Computed values

Q: What does LDA give for RuCo$_3$Si$_4$ in R3, no. 146 ((0001)-plane biaxial strain: +2%, cell clamped out of plane)?
A: The density of states within about 0.2 eV of the Fermi level is 0.706 states/eV per atom, the spin polarisation near the Fermi level is -21.30 % and the largest spin moment on one atom is 0.163 μB.